First-principles data

Within vdW-DF2, H2Se on Ir(111) precovered with 0.25 ML O in fcc sites, (2×2) cell (molecularly adsorbed at 0.98 per nm²) is found to have a shortest interfacial Se-Ir bond, adsorbate Se to substrate Ir of 2.61 Å.